Al5P2AsSb2 (space group R3m), -3% biaxial strain in the (0001) plane, other dimensions held / PET-OMat-S (machine-learned potential) / frequency of the lowest Γ-point optical mode (negative values denote imaginary frequencies): 32.53 cm^-1
CsKZrF6 (space group P312), -3% biaxial strain in the (10-10) plane / PBEsol (remark: without LO-TO splitting) / highest optical phonon frequency at Γ: 563 cm^-1
Cu₂CdSiSe₄ (space group Pmn2₁, orthorhombic) / HSE06 / mean atomic volume: 22.8 Å³/atom
CaInGeH (space group P3m1) / TASK / conduction-band effective mass: 0.29 m_e